Computed values

| compound | symmetry | system | theory | nearest-neighbor Al-Si distance (charge state +3) [Å] | nearest-neighbor Al-Si distance (charge state +2) [Å] |
|---|---|---|---|---|---|
| FeSi-type RuSi | P213 | interstitial Al | r²SCAN | 2.25 | 2.25 |